Computed values

DFT (PBEsol) run on IrO2 (space group P42/mnm), (001) surface, 4.7 Å film finished: work function Φ = 4.9 eV
AM05 run on BiSb3Te6, Te_{Sb}⁰ center (site 1 of 3) in a sheet, supercell size: 20 atoms finished: work function Φ = 4.4 eV
r2SCAN meta-GGA run on Mn2AlSb (space group #4), (100) surface, slab thickness = 14.8 Å finished: work function Φ = 4.3 eV
DFT (PBEsol) run on Lu2Pd2In, (100) thin film, about 8 Å thick, orientation given in the ordered crystal's axes, with hafnium in place of the outermost lutetium finished: work function Φ = 4.0 eV